[r2SCAN+rVV10] porous organosilicate glass (SiCOH) with a CH3:Si ratio of 2:3 (Si27C18O45H54 model), reaction Si-O + HBr → Si-Br + H-O of one molecule with one Si-O bond, post-reaction structure for a 1.61 Å scissile bond chosen as representative, where the attacked silicon had 4 O ligands and the leaving oxygen bound 2 Si at 143° to the bond (remark: the glass is a bond-switching model): separation between the Si under attack and the departing O = 3.28 angstrom, r(Si_attacked–Br_molecule) = 2.23 angstrom, d(Br_molecule–H_transferred) = 2.63 angstrom, leaving O–transferred H separation = 0.96 angstrom
[r2SCAN+rVV10] organosilica glass (SiCOH) with Si:CH3 = 3:1 (model composition Si30C10O55H30), reaction Si-O + HF → Si-F + H-O of one molecule with one Si-O bond, reactant geometry with the molecule by one typical bond, r(Si–O) = 1.62 Å, θ(Si–O–Si) = 132°, CN(attacked Si) = 4 O, CN(leaving O) = 2 Si (remark: the glass is a bond-switching model): separation between the Si under attack and the departing O = 1.64 angstrom, r(Si_attacked–F_molecule) = 3.80 angstrom, d(F_molecule–H_transferred) = 0.95 angstrom, leaving O–transferred H separation = 1.79 angstrom
[r2SCAN+rVV10] phosphosilicate glass with one P to eight Si (modelled as Si32P4O74), reaction Si-O + NH3 → Si-NH2 + H-O of one molecule with one Si-O bond, at one 1.61 Å bond picked as typical, with the attacked Si bonded to 4 O, and the leaving O to 2 Si at an angle of 156° to the bond, with the molecule beside it, before it reacts (remark: the glass is a bond-switching model): separation between the Si under attack and the departing O = 1.61 angstrom, r(Si_attacked–N_molecule) = 3.80 angstrom, d(N_molecule–H_transferred) = 1.02 angstrom, leaving O–transferred H separation = 3.54 angstrom
[r2SCAN+rVV10] non-crystalline SiO2, reaction Si-O + H2O → Si-OH + H-O of one molecule with one Si-O bond, initial state with the molecule next to one 1.61 Å bond chosen for a low-lying TS, where the attacked Si has 4 O neighbors and the leaving O has 2 Si, at 132° to that bond (remark: a learned potential made the glass): separation between the Si under attack and the departing O = 1.61 angstrom, r(Si_attacked–O_molecule) = 3.77 angstrom, d(O_molecule–H_transferred) = 0.97 angstrom, leaving O–transferred H separation = 3.02 angstrom
[r2SCAN+rVV10] hybrid organosilica glass (SiCOH) with CH2 substituted for one in four bridging oxygens (simulation cell Si32C16O48H32), reaction Si-O + HF → Si-F + H-O of one molecule with one Si-O bond, reactant geometry with the molecule by one typical bond, r(Si–O) = 1.63 Å, θ(Si–O–Si) = 144°, CN(attacked Si) = 4 O, CN(leaving O) = 2 Si (remark: the glass is a bond-switching model): separation between the Si under attack and the departing O = 1.65 angstrom, r(Si_attacked–F_molecule) = 3.59 angstrom, d(F_molecule–H_transferred) = 0.95 angstrom, leaving O–transferred H separation = 1.68 angstrom
[r2SCAN+rVV10] non-crystalline Hf2Si2O5N2, reaction Si-O + H2O → Si-OH + H-O of one molecule with one Si-O bond, at one 1.7 Å bond picked as typical, with the attacked Si bonded to 3 O and 1 N, and the leaving O to 2 Si and 1 Hf at angles of 121° and 127° to the bond, with the molecule beside it, before it reacts (remark: a learned potential made the glass; other bonds change too): separation between the Si under attack and the departing O = 1.72 angstrom, r(Si_attacked–O_molecule) = 3.37 angstrom, d(O_molecule–H_transferred) = 0.98 angstrom, leaving O–transferred H separation = 2.65 angstrom
[r2SCAN+rVV10] non-crystalline HfSiO4, reaction Si-O + H2O → Si-OH + H-O of one molecule with one Si-O bond, at one 1.68 Å bond picked for a low product, with the attacked Si bonded to 4 O, and the leaving O to 2 Si at an angle of 130° to the bond, in the product (remark: a learned potential made the glass; other bonds change too): separation between the Si under attack and the departing O = 3.72 angstrom, r(Si_attacked–O_molecule) = 1.73 angstrom, d(O_molecule–H_transferred) = 2.30 angstrom, leaving O–transferred H separation = 0.96 angstrom
[r2SCAN+rVV10] amorphous organosilicate dielectric (SiCOH) containing one -CH3 group per silicon atom (simulated as Si22C22O33H66), reaction Si-O + NH3 → Si-NH2 + H-O of one molecule with one Si-O bond, at one 1.65 Å bond picked for a low transition state and for a low product, with the attacked Si bonded to 3 O and 1 C, and the leaving O to 2 Si at an angle of 128° to the bond, with the molecule beside it, before it reacts (remark: the glass is a bond-switching model): separation between the Si under attack and the departing O = 1.65 angstrom, r(Si_attacked–N_molecule) = 3.83 angstrom, d(N_molecule–H_transferred) = 1.02 angstrom, leaving O–transferred H separation = 4.02 angstrom